Simulation summary

When Pt2Al3 in P-3m1 (+2.4% uniaxial strain along [0001]) is calculated with r2SCAN meta-GGA, the minimum optical phonon frequency ω_min at the Γ point (imaginary modes negative) is 109.7 cm^-1.

We ran DFT (PBEsol) on BaSrHf2O6 in I-42m and found that its minimum optical phonon frequency ω_min at the Γ point (imaginary modes negative) is -41.37 cm^-1.

When Fe4CoNi15 in P4/mmm is calculated with DFT (PBEsol), the minimum optical phonon frequency ω_min at the Γ point (imaginary modes negative) is 74.63 cm^-1.

We ran MACE-MPA-0 (machine-learned potential) on Ta2P2SO in P-1 and found that its minimum optical phonon frequency ω_min at the Γ point (imaginary modes negative) is 71.06 cm^-1.

When Co4Pd5 in I4/mmm is calculated with SevenNet-0 (machine-learned potential), the minimum optical phonon frequency ω_min at the Γ point (imaginary modes negative) is 33.86 cm^-1.

When C8H10N2O3 in Cc is calculated with rVV10, the minimum optical phonon frequency ω_min at the Γ point (imaginary modes negative) is 46.08 cm^-1.

We ran SevenNet-l3i5+D3(BJ) (machine-learned potential) on BaPb2Ta2O8 in R3m and found that its minimum optical phonon frequency ω_min at the Γ point (imaginary modes negative) is -49.61 cm^-1.

We ran DFT (PBEsol) on CdZr3Se in Cmcm and found that its minimum optical phonon frequency ω_min at the Γ point (imaginary modes negative) is 44.31 cm^-1.

We ran PET-OMAD-S (machine-learned potential) on SrLi2InGe in I4mm and found that its minimum optical phonon frequency ω_min at the Γ point (imaginary modes negative) is 84.28 cm^-1.

We ran PET-OMat-S (machine-learned potential) on Mo4InAlC2 in P-6m2 and found that its minimum optical phonon frequency ω_min at the Γ point (imaginary modes negative) is 69.67 cm^-1.

We ran PET-OMat-S (machine-learned potential) on TlGeP in P3m1 and found that its minimum optical phonon frequency ω_min at the Γ point (imaginary modes negative) is 30.29 cm^-1.

We ran DFT-LDA on δ-TiH2 in Fm-3m (+1% uniaxial strain along [110]) and found that its minimum optical phonon frequency ω_min at the Γ point (imaginary modes negative) is 1148 cm^-1.

When LaMnSbO6 in P312 is calculated with PET-OMat-S (machine-learned potential), the minimum optical phonon frequency ω_min at the Γ point (imaginary modes negative) is 116.0 cm^-1.

When C52H46O4 in P-1 (at 4 GPa) is calculated with r²SCAN+D3(BJ) (remark: doubtful: the cell isn't fully relaxed), the minimum optical phonon frequency ω_min at the Γ point (imaginary modes negative) is 52.41 cm^-1.

When Mn3Co in I4/mmm is calculated with PET-OMat-S (machine-learned potential), the minimum optical phonon frequency ω_min at the Γ point (imaginary modes negative) is 166.1 cm^-1.

When BaAu2SiSe4 in I222 is calculated with DFT (PBEsol), the minimum optical phonon frequency ω_min at the Γ point (imaginary modes negative) is 23.79 cm^-1.